{"formula": "C2H2_ad → 2 CH_ad on Ru(10-15)", "xc": "r2SCAN+rVV10//rev-vdW-DF2", "remark": "not checked against measurements", "ΔE_rxn (species adsorbed separately) [eV]": -0.45}
{"formula": "the reaction CHNH* → CH* + NH* on Si-terminated NiSi2(111)", "xc": "RPBE//rev-vdW-DF2", "remark": "not checked against measurements", "ΔE_rxn (species adsorbed separately) [eV]": 0.56}